Simulation summary

We ran optB88-vdW//r2SCAN+rVV10 on the reaction O-H* + HfCl4 → O-HfCl3* + HCl at a full inhibitor layer of butyl(dimethylamino)dimethylsilane (bound by SiMe2(nBu)(NMe2) + H* → SiC6H15* + C2H7N; 2.5 per nm²) on amorphous HfO₂ with 6.7×10¹⁴ OH/cm² (lateral cell area: 1.19 nm²) (remark: not checked against measurements; one patch of a glass that a learned potential made; the top may be a constrained point on the way into the layer) and found that its transition-state energy (relative to the separated reactants) is 1.17 eV and its shift of the transition-state energy by the inhibitor (inhibited less uninhibited surface, each at its best site) is 2.66 eV.
We ran rev-vdW-DF2//r2SCAN+rVV10 on the reaction Ru(tmm)(CO)3 → Ru(tmm)(CO)2* + CO* (Ru(tmm)(CO)3 = tricarbonyl(trimethylenemethane)ruthenium) at a full inhibitor layer of (dimethylamino)trimethylsilane (bound by SiMe3(NMe2) → SiC3H9* + C2H6N*; 1.1 per nm²) on Ru(0001), with a quarter layer of O in hcp hollows (2×2) (1.76 nm² cell) (remark: not checked against measurements; a higher saddle may lie on the way; from a constrained structure, not a true saddle; the inhibitors move aside, over an unknown barrier) and found that its transition-state energy (relative to the separated reactants) is -1.07 eV, its activation barrier (from the adsorbed state) is 0.46 eV and its shift of the transition-state energy by the inhibitor (inhibited less uninhibited surface, each at its best site) is 1.30 eV.
When the reaction C6H6N* + NH3 → aniline + NH2* at a full inhibitor layer of aniline (bound by aniline → C6H6N* + ½ H2; 2.7 per nm²) on bare W(110) (1.48 nm² cell) is calculated with RPBE//r2SCAN+rVV10 (remark: r2SCAN+rVV10 missed its lab check on layers' densities and losses), the transition-state energy (relative to the separated reactants) is 1.00 eV, the reaction energy (from the separated reactants to the adsorbed products) is 0.96 eV, the reaction energy (from the separated reactants to the separated products) is -0.38 eV and the desorption energy of the gaseous product is -1.34 eV.
We ran optB88-vdW//r2SCAN+rVV10 on the reaction O-H* + Mn(EtCp)2 → O-Mn(EtCp)* + EtCpH (Mn(EtCp)2 = bis(ethylcyclopentadienyl)manganese) on methylated a-SiO₂ slab modeling SiOCH, bearing 2.8 Si-CH₃ groups and 1.4 OH groups per nm² (lateral cell area: 1.45 nm²) (remark: r2SCAN+rVV10 missed its lab check on barriers; one patch of a glass that a learned potential made; the gas's spin state is unsure; the slab may have a lower form) and found that its transition-state energy (relative to the separated reactants) is -0.91 eV.